Computed values

Calculations on substitutional F on the O site (F(O)) (next to 2 Ca and 3 In) in calcium indate [Cmcm, orthorhombic] (1-in-16 replacement) with r2SCAN yield a substitution energy of 0.2 eV.
With mBEEF, we obtain for Zn substituting for Ga in Sr2Au3Ga [Pmm2] (1 in 4) (remark: doubtful: it includes the strain energy of another functional's geometry) a substitution energy of 0.3 eV.
Calculations on substitutional P on the N site (P(N)) in Zr2TiMo3N6 [P312, trigonal] (1-in-18 replacement) with TM (remark: doubtful: it includes the strain energy of another functional's geometry) yield a substitution energy of 2.3 eV.
Calculations on substitutional Ga on the Sn site (Ga(Sn)) in SnGe5 [P2_1/m, monoclinic] (1-in-8 replacement) with r2SCAN+SOC (remark: doubtful: it includes the strain energy of another functional's geometry) yield a substitution energy of -0.2 eV.
With r2SCAN, we obtain for substitutional Pd on the Ti site (Pd(Ti)) in antiferrodistortive STO (1-in-8 replacement) a substitution energy of 9.1 eV.
With PBEsol, we obtain for substitutional P on the S site (P(S)) in WMoSSe3 [Pmm2, orthorhombic] (1-in-8 replacement) (remark: doubtful: it includes the strain energy of another functional's geometry) a substitution energy of 1.7 eV.
With PET-OMat-S (machine-learned potential), we obtain for substitutional Al on the Zn site (Al(Zn)) in LaIrZn [P31m, trigonal] (1-in-9 replacement) a substitution energy of -0.7 eV.
With r2SCAN, we obtain for substitutional Te on the Sb site (Te(Sb)) in Cs2TlSb [Imm2, orthorhombic] (1-in-9 replacement) a substitution energy of -1.0 eV.